DFT results

the reaction Ru(C2H5)Cp(CO)2* → Ru(C2H4)Cp(CO)2* + H* on Ru(0001) precovered with 10.1 H per nm², 1.59 nm² cell
functional: rev-vdW-DF2
remark: the search may have missed a lower arrangement of the layer
C–H distance in the transition state, breaking bond: 1.57 angstrom
imaginary frequency of the transition state (magnitude, rigid slab): 961 cm⁻¹
q_ads(TS), net Bader charge: -0.86 e
zero-point energy correction to the forward activation energy: -0.17 eV